Calculated properties

the reaction H2O* + F* → HF* + OH* on Ru(0001) precovered with 11.8 F per nm², 1.02 nm² cell by r²SCAN+rVV10//rev-vdW-DF2 (remark: not checked against measurements; an adsorbed state may be short-lived) → ΔE_rxn (species adsorbed separately) 0.13 eV
PSG with a 1:8 P:Si atomic ratio (modeled as Si32P4O74), reaction P=O + HCl → P(Cl)-OH of one molecule with one P=O bond, at one 1.45 Å bond chosen for a low-energy saddle point, where the P under attack has 4 O neighbours and the O of the double bond has 1 P by PBE0-D3(BJ) on r²SCAN+rVV10 geometries (remark: the glass is a bond-switching model) → calculated Eg(Γ) before the molecule arrives 7.51 eV, calculated cell bandgap at the Γ point with the molecule adjacent, prior to reaction 7.29 eV, calculated cell bandgap at the Γ point after the reaction 7.01 eV
single cobalt adatom supported on monolayer HfSe2 in the 1T phase by r²SCAN+rVV10 (remark: this method missed its lab check on metal adatoms; functionals disagree on its spin) → ΔE_ads from the free atom (negative = exothermic) -3.313 eV
a-Ga-Zn-O (cation ratio Ga:Zn = 5:1), Ga atom (bonded to 4 O; 3.59 Å from the defect) at an O vacancy holding one H (charge -1; as H on metal; the missing O was bonded to 3 Ga; nearest metals Ga at 1.8 Å, Ga at 1.8 Å, Ga at 1.9 Å, Zn at 3.6 Å and Ga at 3.6 Å) by HSE06 on r²SCAN geometries (remark: such values missed their lab check; a learned potential made the glass; metals trap two of the electrons) → nuclear quadrupole coupling constant C_Q of ⁷¹Ga 10.1 MHz
N on Si's site with added H near the interface of SiO2 on Si0.75Ge0.25(001) strained to Si, within Si0.75Ge0.25, 2.4 Å from interface no. 1 by DFT-HSE06 (remark: one site in one model; includes a wider rearrangement of the stack; not checked against measurements) → H binding energy at fixed charge state q = +1 (free-atom reference, positive = bound) 2.38 eV, H binding energy at fixed charge state q = 0 (free-atom reference, positive = bound) 2.45 eV, H binding energy at fixed charge state q = -1 (free-atom reference, positive = bound) 2.40 eV, energy released on binding a free H atom when EF lies at the top of the Si0.75Ge0.25 valence band 2.45 eV, H binding energy Eb (free-atom reference, positive if bound, EF at Si0.75Ge0.25 midgap) 2.45 eV, binding energy with respect to free atomic hydrogen for a Fermi level at the Si0.75Ge0.25 conduction-band edge (positive means favourable) 2.40 eV
interstitial H at the interface between SiO2 and Si0.5Ge0.5(001) strained to the Si lattice, 8.6 Å from interface 1 toward the Si0.5Ge0.5 bulk, bonded to 1 Ge and 1 Si when q = +1, to 1 Si when q = -1 by DFT-HSE06 (remark: one site in one model; shallow levels aren't counted; includes a wider rearrangement of the stack) → stable charge state at the VBM of Si0.5Ge0.5 1 e, equilibrium charge state with EF at the conduction band edge of Si0.5Ge0.5 -1 e
Ge vacancy near the Al2O3/Ge(001) interface, at a depth of 3.3 Å in the Ge from interface 1, between its upper (001) surface and Al2O3, site bound to 4 Ge by HISS (remark: one site in one model; not converged with the cell's size; the same calculation in HSE06 missed its lab check) → ε(-2/-3) − E_VBM, Ge 0.89 eV
amorphous In-Ga-Zn-O (In:Ga:Zn = 2:3:1), O atom (bonded to 2 In, 1 Ga and 1 Zn; 3.22 Å from the defect) at an O vacancy holding one H (charge +1; as H on metal; the missing O was bonded to 1 In and 2 Ga; nearest metals Ga at 1.6 Å, In at 2.5 Å, Ga at 2.8 Å, Ga at 2.8 Å and In at 3.2 Å) by LAK on r²SCAN geometries (remark: such values missed their lab check; a learned potential made the glass; includes a lasting rearrangement of the glass) → C_Q (e²qQ/h) of ¹⁷O 3.49 MHz
CH3NC(CH3)NC* dissociation to CH2NC(CH3)NC* + H* at the (0001) surface of cobalt by r²SCAN+rVV10//rev-vdW-DF2 (remark: the same calculation in rev-vdW-DF2 missed its lab check) → activation energy from the adsorbed reactant 0.78 eV
non-crystalline HfO2 carrying 6.7 OH per nm² of surface, surface O atom (bonded to H and Hf, and to Zr of the adsorbate; accepting an H bond from O; 1.7 Å below the adsorbate-free surface's top heavy atom) beside the adsorbed product of the step O-H* + ZrCp(NMe2)3 → O-Zr(C5H5)(NMe2)2* + HNMe2, 0.84 nm⁻² coverage by r²SCAN on r²SCAN+rVV10 geometries (remark: one small patch, and a learned potential made the glass; the product may have lower forms) → ground-state partial charge on O from Bader analysis -1.33 e, Bader charge of O with the core hole (hole charge included) -0.86 e
aqueous [Mo(HPO4)(H2O)5]⁺, octahedral, quartet, ligand bound by 1 phosphoryl O, protonated at phosphoryl O; ligand, in any protonation state: phosphate by B3LYP-D4/C-PCM with no outer waters → computed Mo–O(P=O) bond length 2.043 Å, shortest Mo–O(aqua) bond length 2.140 Å, largest Mo–Ow bond distance 2.184 Å
zinc-blende silicon carbide, Ni-on-Si substitution, 3C polytype, charge -1, spin 3/2, about Td symmetry, nucleus: C with 3 Si at 1.85 Å and 1 Ni at 1.98 Å, 1.98 Å from the atom with the most spin, mean of 4 alike by r²SCAN on HSE06 geometries → N↑ − N↓ in the atom's Voronoi cell 0.226 electrons
h-boron nitride, Mg-on-B substitution neighboring a B antisite on the N site, at the measured lattice, charge -1, atom: N with 2 B at 1.39 to 1.40 Å and 1 Mg at 1.93 Å, 1.6 Å from the defect by PBEsol ΔSCF on r²SCAN geometries (remark: such values missed their lab check) → ΔBE(N 1s) vs. defect-free bulk -2.78 eV
Zr-doped 180° (010) domain wall (Zr on the Hf site) in the polar orthorhombic Pca2_1 phase of Hf0.5Zr0.5O2, tetragonal pattern retained, polar layers in registry, alternating cation planes along c, -1% biaxial strain perpendicular to the polar axis, charge state 0, defect at fractional (0, 0, 0) of the non-polar parent, 53 Å² of wall area per defect, wall motion with oxygen remaining inside its cation tetrahedron by r²SCAN on r²SCAN+rVV10 geometries (remark: not checked against measurements) → energy barrier for the DW to step through the point defect, easy direction of motion 0.076 eV, barrier to the wall stepping through the defect in the less favourable direction 0.109 eV, Ea for domain-wall motion past the defect (overall, easy direction) 0.143 eV, largest overall uphill energy for the domain wall to get past the defect, harder of the two directions 0.148 eV, energy barrier for moving the defect-free domain wall over the same wall area 0.116 eV
rutile SnO2 (P42/mnm), Al on Sn's site next to Zn on Sn's site, in its lowest form at each charge by DFT-HSE06 (remark: the supercell may bias an open shell's anisotropy; not checked against measurements) → min eig(Pij), elastic dipole tensor, q = -2, EF − E_VBM = 0 (positive for expansion) -11.2 eV, middle of the three eigenvalues of the elastic dipole P, charge state q = -2, Fermi level pinned at the VBM, P > 0 for expansion -7.1 eV, largest principal value of the elastic dipole tensor in charge state -2 with the Fermi level at the VBM (positive for lattice expansion) -2.1 eV
a-In-Zn-O (cation ratio In:Zn = 5:1), O atom (neighbours In at 2.08 Å (which has 5 O), In at 2.14 Å (6 O), In at 2.21 Å (6 O), In at 2.30 Å (6 O)), pristine structure from quench run 5, 1 eV line broadening, absolute energy scale set by the measured peak of ZnO by r²SCAN with a full core hole (remark: such values missed their lab check; a learned potential made the glass) → oxygen K-edge photoabsorption onset (defined by σ reaching 0.25 Mb) 532.00 eV, centroid energy of the O K-edge absorption spectrum between 528 and 548 eV 538.31 eV, O K-edge XAS peak position (1st of 3 peaks) 533.9 eV, energy of the 2nd of 3 maxima in the oxygen K-edge X-ray absorption spectrum 536.1 eV, energy position of peak 3 of 3 in the O K-edge absorption spectrum 540.1 eV
Cl adatom on the Se side of free-standing monolayer Janus 2H-WSSe by r²SCAN+rVV10 (remark: not checked against measurements) → binding energy of the free neutral atom to the sheet (positive if bound) 0.95 eV
amorphous In-Ga-Zn-O (In:Ga:Zn = 3:1:1), Ga atom (bonded to 4 O; to 5 O without the defect; 3.89 Å from the defect) at an O vacancy with one H 2.7 Å away (charge -1; as H on metal; the missing O was bonded to 2 In and 1 Ga; the metals nearest to the vacant site are In at 1.5 Å, Ga at 1.7 Å, In at 2.9 Å, Zn at 3.2 Å and In at 3.3 Å) by LAK on r²SCAN geometries (remark: such values missed their lab check; a learned potential made the glass; metals trap two of the electrons, and in HSE06 such forms are almost never as stable as charge +1; includes a lasting rearrangement of the glass) → nuclear quadrupole coupling constant C_Q of ⁷¹Ga -27.7 MHz
wurtzite gallium nitride (#186), Ag-on-Ga substitution, charge 0, spin 1, about Cs symmetry, nucleus: Ga with 4 N at 1.93 to 1.95 Å, 1.93 Å from the atom with the most spin, mean of 2 alike by DFT-HSE06 (remark: the isotropic part lacks core polarization) → smallest-magnitude principal value of the ⁶⁹Ga hyperfine tensor -34.5 MHz, ⁶⁹Ga A-tensor eigenvalue of intermediate magnitude -34.7 MHz, ⁶⁹Ga A-tensor eigenvalue of largest magnitude -36.1 MHz
anatase TiO2(001) ALD starting surface with 4.7 terminal hydroxyls (OH) per nm², reaction O-H* + TiBr4 → O-TiBr3* + HBr (first ligand exchange), surface cell area 1.28 nm² by RPBE//r²SCAN+rVV10 (remark: not checked against measurements) → reaction energy from separated reactants to separated products 0.71 eV, reaction energy at the most stable site found, from separated reactants to separated products 0.42 eV, reaction energy ΔE, separated reactants → adsorbed products (before desorption) 1.14 eV, E_des of the gaseous product -0.43 eV
IGZO (#10), Si-on-Ga substitution neighboring a N-on-O substitution, cation-ordered structure, O site coordinated by 2 Ga + 2 Zn (mean distance 2.03 Å), total magnetic moment 1 μB for q = +3 and 0 μB for q = +2 by HISS (remark: the pair isn't bound at some charges) → generalised configuration coordinate offset ΔQ between the +3 and +2 charge states 4.25 amu^½ Å, maximum ionic displacement between the +3 and +2 charge states 0.41 Å
TiO* → Ti* + O* on the N,Ti-terminated (100) face of TiN by harmonic transition-state theory on r²SCAN+rVV10//rev-vdW-DF2 (remark: the same calculation in rev-vdW-DF2 missed its lab check on barriers) → log10 kf(200 °C) in s⁻¹ -11.8, log10 kf(300 °C) in s⁻¹ -7.5, log10 kf(400 °C) in s⁻¹ -4.4, log10 of the reverse reaction rate per site in s⁻¹ at unit coverages and 300 °C 12.2
reaction Cu(CF3C(O)CC(CF3)O)(hfac)* → Cu(hfac)* + CF3C(O)CC(CF3)O* on Al/Cu-terminated θ-CuAl2(101), hfac: hexafluoroacetylacetonate by harmonic transition-state theory on RPBE//rev-vdW-DF2 (remark: the surface itself rearranges) → log10 kf(200 °C) in s⁻¹ 8.8, log10 kf(300 °C) in s⁻¹ 9.5, log10 kf(400 °C) in s⁻¹ 9.9
bare GaAs(110) surface, band of the symmetric C-H stretch of CH3 bonded to Si (3 modes per cell) at the reacting site after the step SiMe3(NMe2) → SiMe3* + NMe2*, 1.4 nm² supercell by r²SCAN+rVV10 (remark: the product may have lower forms) → harmonic wavenumber of the lowest mode in the band 2985 cm⁻¹, highest harmonic frequency in the band 3010 cm⁻¹
magnesium oxide (#225), H at an interstitial site, total magnetization (μB): 0 for q = +1, 1 for q = 0 by HISS (remark: one charge is never the lowest (negative U); one vibration describes it poorly; from an extrapolated curve; such values missed their lab check) → Huang–Rhys factor in charge state 0, starting from the geometry of charge state +1 47
Pd_Si in CoSi2(111) (Si-terminated, top-plane site) by rev-vdW-DF2 (remark: this method missed its lab check on pure metals; the thin clean slab is slightly more stable with its upper planes slid) → Pd_Si defect formation energy with chemical potentials from solid Pd and solid Si 1.05 eV, ΔE_seg (this site minus the equivalent site at 6.1 Å depth) 0.27 eV
a-In-Zn-O (cation ratio In:Zn = 1:2), O atom (bonded to 1 In and 3 Zn; 2.25 Å from the defect) at interstitial H (charge +1; as a hydroxyl; nearest metals Zn at 2.5 Å, Zn at 2.6 Å, Zn at 2.6 Å, Zn at 2.7 Å and Zn at 2.9 Å) by LAK on r²SCAN geometries (remark: such values missed their lab check; a learned potential made the glass; the sign means little, as η is near 1) → C_Q (e²qQ/h) of ¹⁷O -2.09 MHz
α-Al2O3 (R-3c), Ge on Al's site next to a vacancy of O, net spin 1 μB at charge 0 and 0 μB at charge -1 by DFT-r2SCAN → generalised configuration coordinate offset ΔQ between the 0 and -1 charge states 1.68 amu^½ Å, maximum ionic displacement between the 0 and -1 charge states 0.17 Å
elementary step Co(CO)3(NO)* → Co(CO)2(NO)* + CO* on CoSi(100) (Co/Si termination) precovered with 5.1 CH3 per nm², 1.17 nm² surface supercell by harmonic transition-state theory on optB88-vdW//rev-vdW-DF2 (remark: the same calculation in rev-vdW-DF2 missed its lab check on clean surfaces' barriers; the barrier may be too high, as the path starts above the reactants' lowest state; the layer rearranges into a higher form than its reference, and a lower one may exist; any barrier to entering the layer is left out; may be too fast, as any rise to the separated fragments isn't counted) → log₁₀ of the reaction probability per gas-surface collision at 300 °C, without blocking by the layer 0.0
gas-phase silylation reaction Co(CH2CHCH2)(CO)3 + SiHCl3 → Co(SiCl3)(CO)3 + CH3CHCH2 by ωB97X-D3(BJ) (remark: an atom bridges the metal and another atom in the product) → ΔS of reaction at 1 bar and 298 K 17.8 J/(mol K), ZPE correction to ΔH_rxn 0.7 kJ mol⁻¹
gaseous Cu(nacnac)(OH2), name: aqua(N,N'-dimethyl-2,4-pentanediiminato)copper by binary-encounter-Bethe (BEB) theory on G0W0 levels//ωB97X-D3(BJ) (remark: not checked against measurements) → electron-impact TICS at 8 eV 0.660 Å², electron-impact TICS at 10 eV 1.79 Å², electron-impact TICS at 12 eV 3.24 Å², electron-impact TICS at 15 eV 6.30 Å², electron-impact TICS at 20 eV 12.8 Å², electron-impact TICS at 30 eV 22.2 Å²
tantalum nitride (#187), vacancy-assisted Hf migration, on the Ta sublattice, in a pair with one Ta vacancy by RPBE on r²SCAN geometries (remark: the same calculation in r2SCAN missed its lab check) → activation energy of diffusion at a fixed vacancy concentration 3.40 eV